RPBE//r²SCAN+rVV10 gives the reaction O-H* + InMe3 → O-InMe2* + CH4 (first ligand exchange) on hydroxylated monoclinic HfO2(-111), with 2.3 terminal OH, 2.3 bridging OH and 2.3 H2O per nm² (1.31 nm² cell) (remark: r2SCAN+rVV10 missed its lab check on barriers; other bonds change too) an energy barrier measured from the adsorbed state of 0.51 eV and a max(E_j − E_i) over all states i and later states j of the reaction path, including the desorbed state of 0.85 eV.

DLPNO-CCSD(T)/CBS//B3LYP-D4 plus ωB97M-V/SMD solvation with no outer waters gives the substitution equilibrium [Si(C2O4)2(OH)2]²⁻ + C2H2O4 ⇄ [Si(C2O4)3]²⁻ + 2 H2O in aqueous medium (ligand, in any protonation state: oxalate) (remark: not checked against measurements, and ωB97M-V/SMD's mean absolute error on binding constants is 9.3 log units) a logarithmic equilibrium constant log K at 25 °C of 11.0.

r²SCAN+rVV10 predicts that an isolated slab with 6 metal-atom layers built from bulk P42/nmc HfO2 in the (101) orientation (indexed to 3.6 Å × 3.6 Å × 5.2 Å, uncovered surfaces, 1 Y for Hf and 1 H_i per 45 Å² of cell area, dopants in the subsurface cation layer) (remark: not checked against measurements; the doped film is only metastable) has an average bond-vector distortion on doping, cation layer 1 counted from the dopant side of 0.57 Å, an average bond-vector distortion on doping, cation layer 2 counted from the dopant side of 0.37 Å, an average bond-vector distortion on doping, cation layer 3 counted from the dopant side of 0.12 Å, an average bond-vector distortion on doping, cation layer 4 counted from the dopant side of 0.04 Å, an average bond-vector distortion on doping, cation layer 5 counted from the dopant side of 0.01 Å and an average bond-vector distortion on doping, cation layer 6 counted from the dopant side of 0.01 Å.

HSE06 on r²SCAN geometries gives InSb (F-43m) with Ca on 3.12% of the In sites (4.5×10²⁰ cm⁻³) (periodic array of neutral dopants, at the undoped r2SCAN+rVV10 lattice, no spin-orbit coupling) (remark: not checked against measurements) a Fermi level penetration into the valence band (rigid bands of the pure host, same hole density) of 0.203 eV and a DOS(E_F) of the pristine host under equivalent rigid-band hole doping of 3.5e+21 per eV per cm³.

PBEsol on rescaled r²SCAN geometries predicts that a freestanding 1.76-nm-thick (0001)-oriented thin film of niobium disilicide (P6222) (8-layer slab at 300 K, current in the [11-20] direction) (remark: not checked against measurements) has a width-normalised Sharvin conductance G_Sh/W of 9.66 G₀/nm, a ballistic conductance per unit cross-sectional area of 0.428 ×10¹⁵ S/m², a specific ballistic conductance (G/A) divided by its bulk value of 1.19 and a conductivity ratio σ/σ_bulk assuming equal, constant relaxation times of 0.861.

HSE06 on r²SCAN geometries gives a Ga atom (bonded to 4 O; 2.84 Å from the defect) at an O vacancy (charge 0; the missing O was bonded to 1 Ga and 2 Zn; nearest metals Ga at 1.5 Å, Zn at 1.8 Å, Zn at 2.1 Å, Ga at 2.8 Å and Ga at 3.3 Å) in amorphous gallium zinc oxide with an atomic Ga:Zn ratio of 1:1 (remark: such values missed their lab check; a learned potential made the glass) a ⁷¹Ga quadrupole coupling constant (C_Q) of 23.9 MHz.

rev-vdW-DF2 predicts that the band of the antisymmetric Hf-Cl stretch of Cl bonded to Hf (mixed with the antisymmetric In-O stretch of OH bonded to three In; the lower in wavenumber of 2 such; one mode per cell) at the reacting site after the step O-H* + HfCl4 → O-HfCl3* + HCl on hydroxylated bixbyite In2O3(111), with 3.4 bridging OH per nm² (1.8 nm² cell) (remark: such values missed their lab check in r2SCAN+rVV10; noisy force constants; the product may have lower forms; less sure, as it couples to atoms that were held) has a harmonic frequency of 292 cm-1.

r²SCAN with semicore states predicts that an O atom (bonded to 3 In at 2.04 to 2.11 Å) in amorphous indium zinc oxide with an atomic In:Zn ratio of 2:1 (quenched, defect-free, sample ID 8) (remark: such values missed their lab check; a learned potential made the glass) has a ¹⁷O QCC (C_Q) of 4.49 MHz.

r²SCAN+rVV10 gives monoclinic P21/c HfO2 with 6.25% cation-site Mg doping and 3.12% of O sites vacant for charge compensation (film constrained in plane to the (111) net of the polar phase, biaxially strained by -2%, own lowest-energy orientation, alloy modeled by one Hf30Mg2O62 SQS) (remark: the monoclinic phase is strongly distorted) a mean Born dynamical charge of Mg of 2.25 e, a mean Born dynamical charge of Hf of 5.09 e and a mean Born dynamical charge of O of -2.54 e.

ωB97M-V//ωB97X-D3(BJ) predicts that the gas-phase dissociative ionization e⁻ + CrO2(OiPr)2 → CrO(OiPr)2 + O⁺ + 2 e⁻ (remark: not checked against measurements; the double hybrid and the other functionals disagree) has a 0 K thermochemical threshold energy of 17.83 eV.

harmonic transition-state theory on rev-vdW-DF2 predicts that the elementary step Si3H8* → SiH3SiHSiH3* + H* on the Ni/Si-terminated NiSi(111) surface precovered by 0.6 iPr-dad nm⁻² (1.54 nm² cell, iPr-dad: 1,4-diisopropyl-1,4-diazabutadiene) (remark: this method missed its lab check on clean surfaces' barriers; an adsorbed state may be short-lived; getting through the layer probably has a higher barrier; no saddle, as the path falls straight to the products) has a log10 of the forward rate constant in s⁻¹ at 200 °C of 13.0, a log10 of the forward rate constant in s⁻¹ at 300 °C of 13.0 and a log10 of the forward rate constant in s⁻¹ at 400 °C of 12.9.

r²SCAN+rVV10 gives the band of the N-C stretch of CH2 bonded to C and N (mixed with the N-C stretch of CH3 bonded to N; 2 modes per cell) at the reacting site after the step O-H* + O-Hf(NEtMe)3* → (O)2Hf(NEtMe)2* + HNEtMe (earlier: Hf(NEtMe)4 binds at O-H and loses NEtMe as HNEtMe) on amorphous SiO2 with 4.1 OH/nm² (lateral cell size 1.5 nm²) (remark: such values missed their lab check in r2SCAN+rVV10; one small patch, and a learned potential made the glass; the product may have lower forms) a harmonic frequency ω of the band's lowest-frequency mode of 1163 cm-1, an ω_harm (highest mode of the band) of 1181 cm-1, a vibrational wavenumber (harmonic, probing field normal to the surface) of 1180 cm-1 and a harmonic wavenumber ν̃ probed by an in-plane electric field of 1169 cm-1.

HSE06+D3(BJ)//r²SCAN+rVV10 predicts that Mg_n (n = 4) on bare rutile-phase TiO2(110) (no chemical reaction with the support) (remark: the same calculation in r2SCAN+rVV10 missed its lab check; the program warned about an electronic state; depends on the slab's thickness) has an energy of the non-flat (heaped or upright) geometry referenced to the flat-lying geometry of 0.52 eV.

r²SCAN+rVV10 predicts that one H2 molecule in glassy Ta3N5 (lowest-energy interstitial site of one cell, centre 2.31 Å from the nearest pristine host atom, shortest contact with the host H···N 2.12 Å, static configuration) (remark: a learned potential made the glass; for the intact gas, which may also react with the glass) has a net charge of the molecule from Bader analysis of -0.02 e, a molecular bond length of 0.759 Å, a maximum atomic displacement of the glass of 0.13 Å and a glass strain energy of 0.11 eV.

HISS gives near-interfacial V_O defect containing 2 added F atoms, a-HfO2 on a-InGaZnO4 (d_int = 2.0 Å (in a-InGaZnO4, from interface #2)) (remark: one site in one model; a nearby site is lower; a lower state of another sort isn't counted; a lower structure may be missing; not checked against measurements) a binding energy of 2 F relative to free atoms (positive = bound), with the Fermi level at the conduction band minimum of amorphous InGaZnO4 of 9.22 eV.

r²SCAN gives an isolated [100] wire in vacuum, 1.29 nm in diameter, of titanium trialuminide (I4/mmm) (D022, Al24Ti8 per repeat unit, i.e. 32 atoms) (remark: not checked against measurements; magnetic here, unlike the bulk, perhaps spuriously) an energy per atom relative to the bulk crystal at 0 K of 0.629 eV per atom and an effective surface energy γ_eff at 0 K (excess energy per nominal area) of 2.08 J/m^2.

ωB97M-V/SMD//B3LYP-D4 gives the aqueous cleavage of the Al-O bond of Al(OH)2(H2O)-OSi(OH)3 (a cluster model of a silicate of Al) by H3PO4 (3 further explicit waters, etchant at 1 mol/L, a path on which the metal first binds the new group) (remark: this method missed its lab check; includes the metal's uptake of water; the metal may hold too few waters; forms with a further bridge, which can be much lower, were left out) a ΔE_elec of I3 relative to the reactant asymptote, bond intact and a new group other than water on the metal of -121.5 kJ/mol and an E_el(product complex) − E_el(separated reactants) of -119.7 kJ/mol.

r²SCAN+rVV10 gives the reaction GaEt3 → GaEt2* + Et* (dissociative adsorption) on bare silicon (100) surface with p(2×2) buckled dimers (periodic cell with a 1.18 nm² cross section) (remark: its k-points omit Γ, so the gap may be too wide) a calculated thin-slab band gap including surface states before the reaction of 0.44 eV and a calculated E_gap (thin slab, incl. surface states, products adsorbed) of 0.62 eV.

r²SCAN+rVV10 predicts that the band of the Mo-O stretch of O bonded to C and three Mo (the higher in wavenumber of 2 such; one mode per cell) at the reacting site before the step OMe* + H* → MeOH (earlier: MeOH dissociates at a bond to H) on pristine Mo(110) (lateral cell size 1.1 nm²) (remark: such values missed their lab check in r2SCAN+rVV10) has a harmonic frequency of 387 cm-1 and a harmonic band position after H → D exchange of 374 cm-1.

PBEsol on r²SCAN+rVV10 geometries predicts that LaLuO3 perovskite ((110) film, -2% biaxial epitaxial strain, Pnma, a_pc ≤ b_pc) (remark: this method missed its lab check) has a high-frequency dielectric constant along a of 4.73, an ion-clamped dielectric constant along b of 4.73 and an ε_∞ (E ∥ c) of 4.52.

ωB97X-D3(BJ) gives gaseous Mo(PH3)⁻ (sextet, in loosely held pieces, anion of: (phosphine)molybdenum) a Hirshfeld charge of the molybdenum atom of -0.88 e and a Hirshfeld atomic spin population of molybdenum of 4.97.

r²SCAN predicts that He_i in titanium aluminide (P4/mmm) (lowest-energy site, He coordinated by 1 Ti and 4 Al) (remark: run without spin, though r2SCAN would give the crystal moments) has a Bader charge on He of -0.23 e and a He Bader volume of 4.4 Å³.

RPBE//rev-vdW-DF2 gives HCOOH adsorbed on Ir(111) precovered with 2.5 Me-amd per nm² (1.61 nm² cell, Me-amd: N,N'-dimethylacetamidinate) (remark: the same calculation in rev-vdW-DF2 missed its lab check on clean surfaces) an adsorption energy (negative values indicate binding) of -0.34 eV.

HISS gives N_i in cubic gallium arsenide (spin state with total moment 1 μB for defect charge 0 and 0 μB for defect charge -1) (remark: such values missed their lab check) a vertical emission energy for recombination of a conduction band electron with the defect in charge state 0 of 0.13 eV, a vertical optical ionization energy, electron to the conduction band, initial charge state -1 of 1.01 eV, an E_em for hole capture at q = -1 (vertical, if radiative) of 0.71 eV and a vertical optical transition energy for hole ionization at q = 0 of 1.59 eV.

transition-state theory with Eckart tunneling on ωB97M-V//ωB97X-D3(BJ) predicts that the gas-phase silylation Ru(CH2CHCH2)2(cod) + Si2H6 → Ru(CH2CHCH2)(SiH3)(cod) + SiH3CH2CHCH2 (cod: 1,5-cyclooctadiene) (remark: not checked against measurements; part of the path wasn't followed, so the barrier may be higher; a far lower saddle may exist; another path may be far faster) has a log10 rate constant (cm3 molecule-1 s-1, 100 °C, high-P limit) of -29.8, a log10 rate constant (cm3 molecule-1 s-1, 200 °C, high-P limit) of -26.4, a log10 rate constant (cm3 molecule-1 s-1, 300 °C, high-P limit) of -24.3 and a log10 rate constant (cm3 molecule-1 s-1, 400 °C, high-P limit) of -22.7.

HSE06 predicts that the (P_N + Li_Ga) complex in hexagonal gallium nitride (charge +1, spin 1/2, about C1 symmetry, nucleus: P with 1 N at 1.75 Å, 1 Li at 2.28 Å and 2 Ga at 2.32 to 2.33 Å, part of the defect and with the most spin) (remark: this charge is never the stable one) has a ∫(ρ↑ − ρ↓) dV over the atom's Voronoi cell of 0.470 electrons, an integrated s spin density inside the atomic PAW sphere of 0.019 electrons, a spin-up minus spin-down p occupation in the atom's PAW sphere of 0.276 electrons and a d-projected spin magnetization within the atom's PAW sphere of 0.006 electrons.

HSE06 gives the (H_i + Ti_Mo) complex in 2H-molybdenum disulfide (P63/mmc) (2H polytype, at the measured lattice, charge -1, Cs symmetry, local vibrational mode: the highest of 3, mainly a stretch of S-H) (remark: the structure may be metastable in r2SCAN) a harmonic vibrational frequency of 2580 cm-1.

HSE06 gives O interstitial near the amorphous HfO2/amorphous InGa3Zn2O8 interface (2.5 Å into the amorphous HfO2 from interface 1, bonded to 2 Hf + 1 O at charge +2, bonded to 3 Hf + 1 Zn at charge -2, Fermi level at the VBM of amorphous InGa3Zn2O8, against O2 molecules) (remark: one site in one model; its depth differs with its charge; not checked against measurements) an E_form(q = +2) of -1.61 eV.

RPBE on rescaled r²SCAN geometries predicts that one additional O atom incorporated in an amorphous Ta39Al14N47 matrix (average over simulation cells, zero-point energy not included) (remark: not checked against measurements; a most stable site has a host atom moved to another place, and a lower one may have been missed; the glass itself settled at a site, which makes this unsure; a learned potential made the glass) has a solution energy E_sol at the lowest-energy site (per atom, referenced to triplet O2 gas) of -3.98 eV.

r²SCAN predicts that the 12 O atoms (those within 4 Å of the defect) at an O vacancy (charge 0; the missing O was bonded to 1 In, 1 Ga and 2 Zn; nearest metals Ga at 1.5 Å, Zn at 1.7 Å, Zn at 2.1 Å, In at 2.4 Å and Zn at 3.4 Å) in amorphous 4:2:3 indium-gallium-zinc oxide (remark: not checked against measurements; a learned potential made the glass) has a mean O 1s ΔBE (initial state, same atoms, defective minus defect-free) of 0.03 eV.

r²SCAN-D4/SMD//B3LYP-D4 predicts that Si–N bond cleavage in SiF3-N(CH3)SiH3 (a cluster model of SiCN) by HF2⁻ in aqueous solution (3 additional explicit water molecules, 1 M etchant, associative mechanism) (remark: this method missed its lab check) has a free energy of adduct intermediate IM3 with respect to the isolated reactants at 25 °C of -62.7 kJ/mol, a free-energy change at 25 °C on going from the separated reactants to the fourth transition state (in which Si–N breaks and H is transferred) of -39.3 kJ/mol and a Gibbs free energy change from the separated reactants to the product complex at 25 °C of -69.9 kJ/mol.

PBEsol on r²SCAN+rVV10 geometries gives a Pca2_1 Hf0.5Zr0.5O2 (100) slab in vacuum (6 cation layers) (polar axis: c, ordering: alternate Hf and Zr planes, adsorbate loading per face: 3 H2O per 26 Å²) (remark: the same calculation in r2SCAN+rVV10 missed its lab check; the bare film is only metastable) an average adsorption energy E_ads per H2O molecule, referenced to the clean slab (negative if favourable) of -1.123 eV.